First-principles data

Task: estimate the PBE result for BaCaTiNbO6 in P4mm.
Answer: mean atomic volume 13 Å³/atom

Task: estimate the LDA result for LiFeF3 in No. 36 (+2.4% (001) biaxial strain, out-of-plane dimension fixed) (remark: doubtful).
Answer: strain-induced change in total energy 5.127 meV/atom

Q: What does PBEsol give for hexagonal diamond Sn in P63/mmc (remark: doubtful)?
A: The DOS within ~0.2 eV of EF is 0.052 states/eV per atom.

Q: What does PBE give for wurtzite SiGe in P63mc?
A: The bulk modulus is 74 GPa.

Task: estimate the PET-OMat-S (machine-learned potential) result for AuAg3Sn4 in No. 12 (remark: doubtful: it relaxed to a cell whose proportions differ from the given one's by over 8%).
Answer: min. optical phonon freq. at Γ (imag. as negative) 40.70 1/cm

Task: estimate the PBEsol result for L11 silver antimony ditelluride.
Answer: calculated bandgap 0.0 eV
As measured, AgSbTe2 (Fm-3m) has a band gap of 0.01 eV (very narrow gap, indirect).

Q: What does PBEsol give for ReP2 in No. 194?
A: The enthalpy of formation is 0.2 eV per atom.

Task: estimate the HSE06@PBE result for ordered Hf0.5Zr0.5F4 in No. 3.
Answer: calculated lowest direct band-gap energy E_dir 8.471 eV